DFT results

formula & space group & method & B$_0$ [GPa] \\
\hline
Cu$_3$Mo$_3$Rh$_2$ & P-4m2 & PET-OMat-S (machine-learned potential) & 206 \\